Calculated properties

Ba₄Ir₂O₉ [P-3m1]
functional: r²SCAN
ΔHf: -2.08 eV atom⁻¹

Hf₇N₁₆Sr₈V [C2/m], (100) surface
functional: PBEsol
surface formation energy: 0.71 J/m^2

CuFe₂Pd₆ [Fmmm], (010) surface
functional: the study of adsorption in BEEF-vdW (on RPBE's structures)
σ(E_ads) of OH from the BEEF-vdW ensemble: 0.24 eV

BaNd₂O₇Sc₂ [P4₂/mnm], (001) surface
functional: r2SCAN+rVV10
remark: from the mean of two faces 1.4 eV apart; 4f levels left out
electron affinity (semilocal DFT): 0.52 eV
ionization potential (semilocal DFT): 4.61 eV

BaN₂Zr [P4/nmm], temperature: 300
functional: PET-OMAD, anharmonic (SCPH), static frequency at 300 K, on a structure that the potential relaxed and DFT didn't
static ω(Γ) of the lowest optical branch at T = 300 K (SCPH, MLIP): 79 cm-1

O₈SrTe₃ [P4₂/m]
functional: HSE06
calculated energy gap: 3.77 eV

Ca₈F₄₈NiPt₇ [R-3]
functional: r2SCAN0
ΔHf: -2.69 eV atom⁻¹

BaO₄Yb₂ [Pnma]
functional: r²SCAN
remark: the magnetic order is undecided
largest atomic magnetic moment: 0.92 μB
magnetization: 0.22 T
energy by which FM order is favored over the best competing order: 0.0 meV per magnetic atom